Calculated properties

At the HSE06 level, InLuSe2 [R3m, No. 160] (biaxial ε_∥ = -1%, (0001) plane) (remark: without LO-TO splitting) shows a highest-frequency Γ mode without LO–TO splitting of 169 cm⁻¹.